{"compound": "MgCd2S3", "space_group": "Immm, #71", "method": "r2SCAN", "bulk modulus [GPa]": 82}
{"compound": "K2ZrTaO6", "space_group": "Fm-3m", "method": "SevenNet-l3i5 (machine-learned potential)", "bulk modulus [GPa]": 158}
{"compound": "ordered TaSe0.75S1.25", "space_group": "Cm, #8", "method": "r2SCAN+D3(BJ)", "bulk modulus [GPa]": 46}
{"compound": "BaAuSi3", "space_group": "I4mm, #107", "method": "PBEsol", "bulk modulus [GPa]": 88}
{"compound": "In2GaSb3", "space_group": "Cmc2_1, #36", "method": "PET-MAD-S 1.6 (machine-learned potential)", "bulk modulus [GPa]": 44}
{"compound": "Ga4B2N4AsP", "space_group": "Cm, #8", "method": "PBEsol", "bulk modulus [GPa]": 167}
{"compound": "La2Pd3", "space_group": "Immm, #71", "method": "r2SCAN", "bulk modulus [GPa]": 90}
{"compound": "ZnHfSb", "space_group": "P4/nmm, #129", "method": "PET-OMat-S (machine-learned potential)", "bulk modulus [GPa]": 78}
{"compound": "SnHgS2", "space_group": "R3m", "method": "PET-OMAD-S (machine-learned potential)", "bulk modulus [GPa]": 41}
{"compound": "K2MgZnF6", "space_group": "Fm-3m, #225", "method": "PBEsol", "bulk modulus [GPa]": 77}
{"compound": "MgCd2Zn5S8", "space_group": "P3m1", "method": "PET-OMat-S+D3(BJ) (machine-learned potential)", "bulk modulus [GPa]": 68}
{"compound": "In2Sn2IBr5", "space_group": "Cm, #8", "method": "PBEsol", "bulk modulus [GPa]": 12}
{"compound": "Rb3YCl6", "space_group": "R-3", "method": "PET-MAD-S 1.6 (machine-learned potential)", "bulk modulus [GPa]": 14}
{"compound": "Cd2Zn2STeSe2", "space_group": "Amm2, #38", "method": "PET-MAD-S 1.6 (machine-learned potential)", "bulk modulus [GPa]": 52}
{"compound": "TaTiMo2", "space_group": "C2/m, #12", "method": "SevenNet-0 (machine-learned potential)", "bulk modulus [GPa]": 201}
{"compound": "RbCu3OSe", "space_group": "P3m1, #156", "method": "PBEsol", "bulk modulus [GPa]": 20}